## rutile NbO2 [P42/mnm, #136]
HSE06 hybrid DFT results
computed energy band gap: 0.0 eV
measured: NbO2 (I41/a): band gap 0.88 eV